Computed values

- low-density amorphous InGaZnO₄ (4.75 g/cm³), Zn atom (with a share of the trapped electrons; neighbours O at 1.96 and 1.97 Å; nearest metal Ga at 2.40 Å; 4.02 Å from the defect) at an O vacancy holding one H (charge -1; as H on metal; the missing O was bonded to 1 Ga and 3 Zn; nearest metals Ga at 1.7 Å, Zn at 1.8 Å, Zn at 2.1 Å, Ga at 3.7 Å and In at 3.7 Å): LAK ΔSCF on r²SCAN geometries (remark: not checked against measurements; a learned potential made the glass; it may ionize in a larger cell; metals trap two of the electrons, and in HSE06 such forms are almost never as stable as charge +1; without the cell's charged background, about 0.2 eV higher per unit of positive charge) core-level Zn 2p binding-energy shift (relative to its element's mean in the defect-free film) -0.24 eV